Within PBE+D3(BJ), CdHgSeTe (space group Pmm2) is found to have a lowest zone-centre optic mode frequency (negative when imaginary) of 16.81 cm⁻¹. Mg$_{4}$H$_{7}$F (space group Amm2) (-0.5% strain applied along the [010] axis) was studied in PBEsol, where its cell volume per atom equals 10.1 Å^3/atom. Within r2SCAN, Hg$_{2}$SSe (space group R3m) is found to have a theoretical band gap E$_{g}$ of 0.00 eV. Within PBEsol, Ti$_{5}$W$_{3}$C$_{4}$ (space group R3m) ((0001) plane strained biaxially by -1%) is found to have a mean density of states in a window of roughly ±0.4 eV centred on E$_{F}$ of 0.672 states/eV per atom, an energy relative to the unstrained structure of 3.352 meV atom⁻¹ and a mean in-plane normal stress in the tension-positive convention of -4.167 GPa. Te$_{2}$MoO$_{9}$ (space group Cmmm) was studied in PET-OMat-S (machine-learned potential), where its cell volume per atom equals 15.0 Å^3/atom. Within HSE06@PBE, HfZrGe$_{2}$O$_{8}$ (space group I$\bar{4}$) ((001) plane strained biaxially by -2%) is found to have a theoretical smallest valence-to-conduction band gap at the same k-point of 6.332 eV. CuInSn$_{2}$ (space group P$\bar{3}$m1) was studied in PBEsol, where its mean density of states in a window of roughly ±0.2 eV centred on E$_{F}$ equals 0.363 states/eV per atom and its mean magnitude of the group velocity on the Fermi surface equals 9.274 10⁵ m/s. RuRhAl2 (space group P4/mmm) (-1% uniaxial strain along [110]) was studied in PBE (remark: without LO-TO splitting), where its maximum zone-center phonon frequency (no LO-TO splitting) equals 370 cm⁻¹. Cs$_{4}$ZnPAs (space group R3m) was studied in MACE-MPA-0 (machine-learned potential), where its lowest zone-centre optic mode frequency (negative when imaginary) equals 23.33 cm⁻¹. Within PBE, Sr$_{2}$NbSnO$_{6}$ (space group I4/m) is found to have a mean density of states in a window of roughly ±0.2 eV centred on E$_{F}$ of 0.183 states/eV per atom. InGa3Al2N6 (space group Cm) (-1% biaxial strain in the (001) plane) was studied in PBE, where its cell volume per atom equals 11.9 Å^3/atom. HgZn4S5 (space group I-4m2) was studied in MACE-MPA-0 (machine-learned potential), where its elastic tensor component C$_{44}$ equals 39.36 GPa, its Hill-averaged Poisson ratio equals 0.320, its longitudinal wave velocity of the polycrystalline aggregate equals 4.595 km/s, its polycrystalline shear wave velocity equals 2.366 km/s and its θ$_{D}$ from elastic constants equals 283.9 K.